Simulation summary

[r²SCAN] Ba4YCu3O9 (space group Pm-3n): net magnetic moment μ = 0.00 μB/atom
[r2SCAN+SOC] NbCoRhIn (space group F-43m): orbital moment μL of Co for spins parallel to the a axis = 0.053 μB, orbital moment μL of Rh for spins parallel to the a axis = 0.007 μB